First-principles data

Within TM, Pb2MnWO6 (space group P21/c) (remark: not the ground state) is found to have a calculated bandgap of 0.22 eV.